Computed values

We ran r2SCAN-D4//ωB97X-D3(BJ) on the gas-phase dissociative ionization e⁻ + SiMe2(OiPr) → SiMe(OiPr) + CH3⁺ + 2 e⁻ (remark: not checked against measurements) and found that its thermochemical threshold at 0 K is 12.43 eV.
When orthorhombic Ca₂TiO₄ [#61] is calculated with LDA (remark: the same calculation in r2SCAN+rVV10 missed its lab check), the static εr (at 0 K) is 48.
When the point defect Ni_Si in orthorhombic ZrSi₂ [#63] (Si 4c site with nearest-neighbor Si at 2.39 Å) is calculated with r2SCAN + defect scattering theory (remark: not checked against measurements; may not be converged with the cell's size), the orientationally averaged specific residual resistivity (dilute limit) is 32.4 μΩ cm per at.%, the specific residual resistivity along the a axis (dilute limit) is 26.1 μΩ cm per at.%, the b-axis residual resistivity per atomic percent in the dilute limit is 52.9 μΩ cm per at.% and the Δρ0,c per at.% in the dilute limit is 18.2 μΩ cm per at.%.
We ran detailed balance with unit sticking on optB88-vdW//rev-vdW-DF2 on Al(CH3O)Cl2 adsorbed on Al-terminated Al3Ta(110) (remark: the same calculation in rev-vdW-DF2 missed its lab check on binding energies) and found that its lg(k_des/s⁻¹) at T = 200 °C is -11.7, its lg(k_des/s⁻¹) at T = 300 °C is -6.6 and its lg(k_des/s⁻¹) at T = 400 °C is -3.1.
When the wet-etch step in which aqueous F⁻ breaks the Ge-O bond of the GeO₂ cluster model Ge(OH)₂F-OGe(OH)₃ (plus 3 explicit H2O, etchant conc. 1 M, proceeding associatively) is calculated with ωB97M-V/C-PCM//B3LYP-D4 (remark: this method missed its lab check; the change with temperature is unreliable), the log10 of the per-bond transition state theory rate in s⁻¹ at 80 °C in 1 M etchant is 5.3.
When the electron-induced dipolar dissociation of gaseous C₂F₅I into F⁻ and CF₃CFI⁺ (parent molecule: pentafluoroiodoethane) is calculated with ωB97M-V//ωB97X-D3(BJ) (remark: not checked against measurements), the thermochemical threshold at 0 K is 10.13 eV.
When the reaction I(g) → I(surface) on Pt(111) slab, initially bare, with I surface coverage of 11.2 atoms per square nanometre (0.80 nm² slab cell) is calculated with r2SCAN+rVV10 (remark: this method missed its lab check; a rebuilt layer, which a real surface needn't reach; r2SCAN+rVV10's magnetism here may be an artefact), the average reaction energy from zero to this coverage is -2.14 eV.
We ran optB88-vdW//r2SCAN+rVV10 on the reaction aniline → NHPh* + H* (by N-H scission, opening one of the surface's Si-O bonds) on amorphous SiO₂ surface bearing 4.1 OH groups per nm² (in-plane cell area 1.45 nm²) (remark: r2SCAN+rVV10 missed its lab check on barriers; one patch of a glass that a learned potential made; the slab has a lower form) and found that its ETS − EIS, with the adsorbed state as initial state (IS) is 1.77 eV and its apparent barrier (transition state vs. separated reactants) is 0.47 eV.
When an O atom (neighbours Ga at 1.84 Å (which has 4 O), Ga at 1.85 Å (4 O), In at 2.16 Å (4 O); 2.43 Å from the defect) at an O vacancy (charge +1; the missing O was bonded to 2 In and 1 Ga; nearest metals In at 2.3 Å, In at 2.4 Å, Ga at 2.9 Å, In at 3.0 Å and Zn at 3.4 Å) in amorphous multicomponent oxide with In, Ga and Zn cations in a mole ratio of 2:3:1 is calculated with r²SCAN (remark: a learned potential made the glass; it may ionize in a larger cell; this form is never the stable one in HSE06), the s-orbital spin population in the atom's PAW sphere is 0.012 electrons and the p-projected spin density integrated over the atomic PAW sphere is 0.033 electrons.
When interstitially incorporated Tl in amorphous InGaZnO₄ (total charge +1, sample mean over the set of cells) is calculated with PBEsol on r2SCAN geometries (remark: not checked against measurements; a learned potential made the glass; charge or spin leaves the guest in some cells; a lower path may be missing), the migration barrier over 10 Å from the lowest-energy site is 2.55 eV.
We ran r2SCAN+rVV10 on a Pca2_1 HfO₂ (001) slab in vacuum (2 cation layers) (polar axis along c, bare slab, optimized in-plane lattice constants, areas and face labels from the as-cut cell and its polarization) (remark: this method missed its lab check; the film left that phase as it relaxed, and what it became depends on the search) and found that its cation interlayer relaxation Δd_1,2 vs. bulk (counted from the P+ surface) is -5.2 %.
We ran HSE06 ΔSCF on r2SCAN geometries on the In_Zn–Vac_O complex in wurtzite ZnO (charge +1, atom: Zn with 3 O at 1.94 to 1.96 Å, 2.0 Å from the defect) (remark: such values missed their lab check, which had only other elements) and found that its ΔEB(Zn 2p) relative to the perfect crystal is 0.92 eV.
We ran HSE06 on B on In's site in ZnInGaO4 [R3m] (remark: a further charge may be stable) and found that its lower limit of the stable charge states is 0.00 e.
When dmap adsorbed on Cu(111) (dmap: 1-dimethylamino-2-propoxide) is calculated with rev-vdW-DF2 (remark: this method missed its lab check), the ΔEf [CH₄(g)/H₂O(g)/NH₃(g)/H₂(g) reference] is 3.64 eV.
We ran rev-vdW-DF2//r2SCAN+rVV10 on MoF6 adsorbed on a full inhibitor layer of aniline (bound by aniline → C6H6N* + ½ H2; 4.5 per nm²), less one molecule per cell, on clean TiN(100) (in-plane cell area 1.78 nm²) (remark: not checked against measurements; it binds more strongly between the inhibitors; the adsorbed precursor is ionized, so this holds only at about one per cell) and found that its adsorption energy for molecular (undissociated) adsorption, negative if favorable is -1.09 eV.
We ran PBE0-D3(BJ)//ωB97X-D3(BJ) on dissociative electron ionisation of an isolated FeCl₂ molecule into FeCl⁺, atomic chlorine and 2 outgoing electrons (remark: not checked against measurements) and found that its thermochemical threshold at 0 K is 12.61 eV.
When the aqueous [YCl(OH)(H₂O)₆]⁺ ion (dodecahedral, S = 0) is calculated with B3LYP-D4/C-PCM with no outer waters, the largest harmonic vibrational wave number ν̃ is 3836 cm-1.
We ran HSE06 on r2SCAN geometries on a Ga atom (bonded to 4 O at 1.82 to 1.87 Å) in amorphous multicomponent oxide with In, Ga and Zn cations in a mole ratio of 2:1:1 (pristine, quenched model 5) (remark: such values missed their lab check; a learned potential made the glass) and found that its nuclear quadrupole coupling constant C_Q of ⁷¹Ga is -6.6 MHz.
We ran LAK ΔSCF on r2SCAN geometries on an In atom (neighbours O at 2.04, 2.14, 2.18, 2.19 and 2.20 Å; nearest metal In at 3.23 Å; 2.89 Å from the defect) at interstitial H (charge +1; as a hydroxyl; nearest metals In at 2.5 Å, In at 2.5 Å, In at 2.7 Å, In at 2.8 Å and In at 2.9 Å) in In₂O₃ with an amorphous structure (remark: not checked against measurements; a learned potential made the glass; without the cell's charged background, about 0.2 eV higher per unit of positive charge) and found that its EB(In 3d) − ⟨EB(In 3d, defect-free film)⟩ is 0.58 eV.
We ran DD-RSH-CAM on the point defect Mnᵢ in cubic C [#227] (remark: a lower state may be missing; less sure for a partly filled d or f shell; this method missed its lab check) and found that its ε(1+/0) − Ev is 2.07 eV, its Ec − ε(1+/0) is 3.49 eV, its ε(0/1−) − Ev is 3.47 eV and its Ec − ε(0/1−) is 2.08 eV.
We ran DD-r2SCAN on the Ge_Zr–Vac_O complex in m-ZrO₂ (minimum-energy configuration at every charge state) (remark: the supercell may bias an open shell's anisotropy; not checked against measurements) and found that its lowest principal value of the elastic dipole tensor for q = -1, EF = E_VBM (positive = expansive) is 1.2 eV, its middle principal elastic dipole moment at charge -1, Fermi level at VBM (sign convention: positive expands the crystal) is 4.1 eV and its most positive principal value of the elastic dipole tensor for charge state -1, Fermi level pinned at the VBM (positive for an expansive defect) is 9.0 eV.
When the gas-phase reaction SiCl3OCH3 → SiCl3OCH2 + H is calculated with PBE0-D3(BJ) (remark: not checked against measurements), the 298 K enthalpy of reaction is 397.3 kJ/mol and the entropy of reaction at 298 K and 1 bar is 128 J/(mol K).
When a self-supporting film (orientation (111), thickness 2.97 nm) of cubic CoSi₂ [#225] (29-layer slab, Si-terminated on both sides, outermost Si–Si interlayer spacing 1.53 Å before relaxation, transport along [101̄] at 300 K) is calculated with PBEsol on rescaled r2SCAN geometries (remark: not checked against measurements), the ballistic conductance per width G/W at -0.2 eV relative to the Fermi level is 31.6 G₀/nm, the ballistic conductance per width G/W at -0.1 eV relative to the Fermi level is 29.7 G₀/nm, the ballistic conductance per width G/W at +0.1 eV relative to the Fermi level is 27.3 G₀/nm and the ballistic conductance per width G/W at +0.2 eV relative to the Fermi level is 25.3 G₀/nm.
We ran r²SCAN on the fcc Cu(111) / fcc Ir(111) interface (layers listed bottom to top, 13:12 commensurate supercell, up to 1.7% strain, close-packed directions misaligned by 16° between successive crystals) (remark: this method missed its lab check; an idealized interface) and found that its interfacial work of adhesion, Ir overlayer on Cu is 3.39 J/m^2.